Simulation summary

CaAu7In2Si2 [#12] by r2SCAN meta-GGA → L* 83, a* coordinate in CIELAB color space 1, colour coordinate b* 4, CIELAB chroma C* 4
Hf3Cu4Zn2 [#12] by r2SCAN meta-GGA → L* 82, a* coordinate in CIELAB color space -3, colour coordinate b* 7, CIELAB chroma C* 8
SrAlP [#62] by r2SCAN meta-GGA → L* 67, a* coordinate in CIELAB color space 1, colour coordinate b* -1, CIELAB chroma C* 2
Ni6GeAs [P4/mmm] by r2SCAN meta-GGA → L* 85, a* coordinate in CIELAB color space 0.00, colour coordinate b* 9, CIELAB chroma C* 9
ZnAs4 [#14] by r2SCAN meta-GGA → L* 73, a* coordinate in CIELAB color space -1, colour coordinate b* 1, CIELAB chroma C* 1
ScPt7P2 [I4/mmm] by r2SCAN meta-GGA → L* 79, a* coordinate in CIELAB color space 2, colour coordinate b* 0.00, CIELAB chroma C* 2
Ta2Nb4W [P-1] by r2SCAN meta-GGA → L* 78, a* coordinate in CIELAB color space 1, colour coordinate b* 0.00, CIELAB chroma C* 1
TaAlGe [Fdd2] by r2SCAN meta-GGA → L* 74, a* coordinate in CIELAB color space 3, colour coordinate b* 4, CIELAB chroma C* 5
YPt2CuGa [#119] by r2SCAN meta-GGA → L* 76, a* coordinate in CIELAB color space 5, colour coordinate b* 2, CIELAB chroma C* 5
In3Ga2Sn2 [#12] by r2SCAN meta-GGA → L* 93, a* coordinate in CIELAB color space 0.00, colour coordinate b* 0.00, CIELAB chroma C* 0.00
Zr3N [#167] by r2SCAN meta-GGA → L* 78, a* coordinate in CIELAB color space 1, colour coordinate b* 4, CIELAB chroma C* 4
BiTh2N2 [I4/mmm] by r2SCAN meta-GGA → L* 53, a* coordinate in CIELAB color space -3, colour coordinate b* -15, CIELAB chroma C* 16
La2Mg3Sn2 [#12] by r2SCAN meta-GGA → L* 78, a* coordinate in CIELAB color space 1, colour coordinate b* 1, CIELAB chroma C* 1
ScNbFe4 [#216] by r2SCAN meta-GGA → L* 81, a* coordinate in CIELAB color space 1, colour coordinate b* 4, CIELAB chroma C* 4
Zn14GaAl [P4/mmm] by r2SCAN meta-GGA → L* 95, a* coordinate in CIELAB color space 3, colour coordinate b* 11, CIELAB chroma C* 11
Pd3AuB [#12] by r2SCAN meta-GGA → L* 80, a* coordinate in CIELAB color space 1, colour coordinate b* 8, CIELAB chroma C* 8
Pd8CuSb2 [#71] by r2SCAN meta-GGA → L* 81, a* coordinate in CIELAB color space 1, colour coordinate b* 4, CIELAB chroma C* 4
Sc5GeTe5 [#12] by r2SCAN+rVV10 → L* 69, a* coordinate in CIELAB color space -1, colour coordinate b* -1, CIELAB chroma C* 1
Ti3Ni7As4 [#12] by r2SCAN meta-GGA → L* 78, a* coordinate in CIELAB color space 0.00, colour coordinate b* 2, CIELAB chroma C* 2
Hf2TiP2 [#127] by r2SCAN meta-GGA → L* 74, a* coordinate in CIELAB color space 1, colour coordinate b* 2, CIELAB chroma C* 2
Ba5Al5Pb [P-6m2] by r2SCAN meta-GGA → L* 76, a* coordinate in CIELAB color space 3, colour coordinate b* 1, CIELAB chroma C* 3
Sc3Co [#62] by r2SCAN meta-GGA → L* 78, a* coordinate in CIELAB color space 2, colour coordinate b* -2, CIELAB chroma C* 2
In3GaBi [#11] by r2SCAN+rVV10 → L* 91, a* coordinate in CIELAB color space 0.00, colour coordinate b* -1, CIELAB chroma C* 1
CaYRhGa [#38] by r2SCAN meta-GGA → L* 80, a* coordinate in CIELAB color space 0.00, colour coordinate b* 7, CIELAB chroma C* 7